Formula	Case	Theory	Remark	ΔE$_{strain}$ relative to the unstrained structure [meV per formula unit]	Mean of the two in-plane principal stresses (tension taken as positive) [GPa]
rutile-type TiO$_2$	epitaxial (100) film, 0% in-plane biaxial strain, P42/mnm symmetry	r²SCAN+rVV10	not checked against measurements	0.0	0.0